Zr8Co2Ni in C2/m was studied in r²SCAN, where its mean Bader charge (Zr) equals 0.80 e, its mean Bader charge (Co) equals -2.16 e and its mean Bader charge (Ni) equals -2.01 e. Within r²SCAN, CaMg3Ga2 in C2/m is found to have a mean Bader charge (Ca) of 1.38 e, a mean Bader charge (Mg) of 1.32 e and a mean Bader charge (Ga) of -2.67 e. Ag2Au6Si in P-62m was studied in r²SCAN, where its mean Bader charge (Ag) equals 0.24 e, its mean Bader charge (Au) equals -0.22 e and its mean Bader charge (Si) equals 0.86 e. Within r²SCAN, LaFeAl3 in Pm-3m is found to have a mean Bader charge (La) of 1.16 e, a mean Bader charge (Fe) of -4.14 e and a mean Bader charge (Al) of 0.99 e. Within r²SCAN+rVV10, Y6GeTe3S2 in C2/m is found to have a mean Bader charge (Y) of 1.69 e, a mean Bader charge (Ge) of -2.30 e, a mean Bader charge (Te) of -1.44 e and a mean Bader charge (S) of -1.74 e. Within r²SCAN, La2FeIrSi4 in Amm2 is found to have a mean Bader charge (La) of 1.47 e, a mean Bader charge (Fe) of -0.06 e, a mean Bader charge (Ir) of -1.89 e and a mean Bader charge (Si) of -0.25 e. Fe7Ti5O18 in P1 was studied in r²SCAN+U, where its mean Bader charge (Fe) equals 1.62 e, its mean Bader charge (Ti) equals 2.35 e and its mean Bader charge (O) equals -1.28 e. Ba7Fe5Ge2O20 in R-3m was studied in r²SCAN+U, where its mean Bader charge (Ba) equals 1.61 e, its mean Bader charge (Fe) equals 1.91 e, its mean Bader charge (Ge) equals 2.38 e and its mean Bader charge (O) equals -1.28 e. Within r²SCAN, Ra2YRuO6 in Fm-3m is found to have a mean Bader charge (Ra) of 1.61 e, a mean Bader charge (Y) of 2.19 e, a mean Bader charge (Ru) of 2.12 e and a mean Bader charge (O) of -1.26 e. Within r²SCAN, Sr2PdSi2 in C2/m is found to have a mean Bader charge (Sr) of 1.36 e, a mean Bader charge (Pd) of -1.05 e and a mean Bader charge (Si) of -0.83 e. Within r²SCAN, YCuZn in Pnma is found to have a mean Bader charge (Y) of 1.62 e, a mean Bader charge (Cu) of -0.97 e and a mean Bader charge (Zn) of -0.65 e. Rb2CeCl8 in C2/m was studied in r²SCAN+rVV10, where its mean Bader charge (Rb) equals 0.89 e, its mean Bader charge (Ce) equals 2.22 e and its mean Bader charge (Cl) equals -0.50 e. Sr3AgF7 in Cmcm was studied in r²SCAN, where its mean Bader charge (Ag) equals 0.74 e, its mean Bader charge (Sr) equals 1.72 e and its mean Bader charge (F) equals -0.84 e. KPbSb in P63mc was studied in r²SCAN+rVV10, where its mean Bader charge (K) equals 0.76 e, its mean Bader charge (Pb) equals -0.01 e and its mean Bader charge (Sb) equals -0.74 e. Ba6RhAu2O in P21/c was studied in r²SCAN, where its mean Bader charge (Ba) equals 1.08 e, its mean Bader charge (Rh) equals -1.71 e, its mean Bader charge (Au) equals -1.63 e and its mean Bader charge (O) equals -1.50 e. ScCo6Ge6 in P-62m was studied in r²SCAN, where its mean Bader charge (Sc) equals 1.57 e, its mean Bader charge (Co) equals -0.19 e and its mean Bader charge (Ge) equals -0.07 e. Fe9ZnGe2 in I4/mmm was studied in r²SCAN, where its mean Bader charge (Fe) equals 0.10 e, its mean Bader charge (Zn) equals -0.08 e and its mean Bader charge (Ge) equals -0.41 e. Within r²SCAN, Sc3CuSi3 in C2/m is found to have a mean Bader charge (Sc) of 1.50 e, a mean Bader charge (Cu) of -0.63 e and a mean Bader charge (Si) of -1.28 e. Within r²SCAN+U, CoMnSeO6 in C2/c is found to have a mean Bader charge (Co) of 1.55 e, a mean Bader charge (Mn) of 1.92 e, a mean Bader charge (Se) of 2.90 e and a mean Bader charge (O) of -1.06 e. Within r²SCAN+rVV10, Tl2RaO2 in R-3m is found to have a mean Bader charge (Tl) of 0.55 e, a mean Bader charge (Ra) of 1.53 e and a mean Bader charge (O) of -1.31 e. Mg3RuGa2 in Immm was studied in r²SCAN, where its mean Bader charge (Mg) equals 1.52 e, its mean Bader charge (Ru) equals -1.68 e and its mean Bader charge (Ga) equals -1.44 e. LiZn(SO4)F in Pnma was studied in r²SCAN, where its mean Bader charge (Li) equals 0.92 e, its mean Bader charge (Zn) equals 1.50 e, its mean Bader charge (S) equals 4.12 e, its mean Bader charge (O) equals -1.43 e and its mean Bader charge (F) equals -0.81 e. Within r²SCAN, K2MoO2(P2O7) in C2/c is found to have a mean Bader charge (K) of 0.90 e, a mean Bader charge (Mo) of 2.85 e, a mean Bader charge (P) of 3.87 e and a mean Bader charge (O) of -1.38 e. Y2NiPtC in P4/mmm was studied in r²SCAN, where its mean Bader charge (Y) equals 1.79 e, its mean Bader charge (Ni) equals -0.14 e, its mean Bader charge (Pt) equals -1.82 e and its mean Bader charge (C) equals -1.62 e.